Calculated properties

vdW-DF2 predicts that Y3Hg2Al7 (R-3m) has a formation energy per atom of -0.28 eV per atom.
AM05 predicts that Ag4InSn2Sb (Pmm2) (remark: doubtful: it includes the strain energy of another functional's geometry) has a formation energy per atom of 0.02 eV per atom.
rSCAN predicts that CoNi3SiGe (P-6m2) has a formation energy per atom of -0.26 eV per atom.
SCAN gives AgCu3 (Pmmn) (remark: doubtful: it includes the strain energy of another functional's geometry) a formation energy per atom of 0.05 eV per atom.
SevenNet-0+D3(BJ) (machine-learned potential) gives ordered GaTe0.25S0.75 (Pm) (P1 order with 39% unlike pairs) a formation energy per atom of -0.60 eV per atom.
WC predicts that Cd4HgS2Te3 (Cm) (remark: doubtful: it includes the strain energy of another functional's geometry) has a formation energy per atom of -0.37 eV per atom.
DFT-r2SCAN gives Ga2Au2Sn (P3m1) a formation energy per atom of -0.02 eV per atom.
DFT-r2SCAN gives TiNi6Si (P4/mmm) a formation energy per atom of -0.45 eV per atom.
RPA@r2SCAN predicts that LaYTa2O8 (P2) has a formation energy per atom of -3.48 eV per atom.
WC gives ordered Hf0.5Ti0.5Cl3 (Fm-3m) (remark: doubtful: it includes the strain energy of another functional's geometry) a formation energy per atom of -1.62 eV per atom.
SCAN gives FrKScAgCl6 (F-43m) a formation energy per atom of -2.04 eV per atom.
DFT-PBEsol gives RePt2 (I41/amd) a formation energy per atom of -0.04 eV per atom.
DFT-r2SCAN predicts that NbMoIr2Co4 (Cmmm) (remark: doubtful: it includes the strain energy of another functional's geometry) has a formation energy per atom of -0.12 eV per atom.
DFT-r2SCAN gives WLi6 (Fm-3m) (remark: doubtful: a missing or small moment may come from starting with too little spin, or none) a formation energy per atom of 0.84 eV per atom.
PET-OMat-S (machine-learned potential) gives ReHfSe4 (Cmmm) a formation energy per atom of -0.47 eV per atom.
PET-OMat-S (machine-learned potential) gives Zr6IrBiSb (P-62c) a formation energy per atom of -0.57 eV per atom.
MS0 gives Co2AlPb2 (P-3m1) a formation energy per atom of 0.15 eV per atom.
DFT-r2SCAN predicts that ScCu2O4 (I41/a) has a formation energy per atom of -1.84 eV per atom.
PET-OMat-S (machine-learned potential) predicts that Ta3V4 (I4/mmm) has a formation energy per atom of 0.03 eV per atom.
DFT-r2SCAN gives Sc3Ni2Ag3 (P-62m) a formation energy per atom of -0.35 eV per atom.
DFT-PBEsol gives SrPdFeSb2 (F222) a formation energy per atom of -0.49 eV per atom.
TM gives CsUAuTe3 (Cmcm) (remark: doubtful: it includes the strain energy of another functional's geometry) a formation energy per atom of -0.74 eV per atom.
r2SCAN+SOC gives Rb2Sn3Te5 (C2/m) (remark: doubtful: it includes the strain energy of another functional's geometry) a formation energy per atom of -0.59 eV per atom.
MS2 gives CsY2TlSe4 (P-6m2) (remark: doubtful: it includes the strain energy of another functional's geometry) a formation energy per atom of -1.66 eV per atom.
DFT-HSE06 predicts that SrGe5Te6 (C2/m) has a formation energy per atom of -0.29 eV per atom.
rev-vdW-DF2 predicts that HfZrTiSe6 (Cm) has a formation energy per atom of -1.28 eV per atom.
MACE-MPA-0 (machine-learned potential) predicts that Ru2PtPdNi4 (Pmm2) has a formation energy per atom of 0.14 eV per atom.
AM05 predicts that MgIn2P2 (P63/mmc) has a formation energy per atom of -0.26 eV per atom.
DFT-r2SCAN predicts that TaMoCo10 (R-3) (remark: doubtful: it includes the strain energy of another functional's geometry) has a formation energy per atom of 0.12 eV per atom.
r2SCAN+rVV10 gives MgLu2SiO6 (R-3) a formation energy per atom of -3.49 eV per atom.
PET-MAD-S 1.6+D3(BJ) (machine-learned potential) predicts that Ba2SrCaS4 (P2/m) has a formation energy per atom of -2.54 eV per atom.
DFT-r2SCAN gives Au4AgBi (C2/m) a formation energy per atom of 0.05 eV per atom.